Ta2NbTe6 (C2/m, No. 12); GGA-PBEsol; shortest distance between two atoms: 2.660 Å